DFT results

According to PET-OMat-S (machine-learned potential), BaZnS2 [R-3m] (remark: without LO-TO splitting) has a highest zone-center phonon frequency of 456 cm-1.

According to r2SCAN, BaZn [Pm-3m] has a phonon-limited resistivity at 300 K of 27.0 μΩ cm.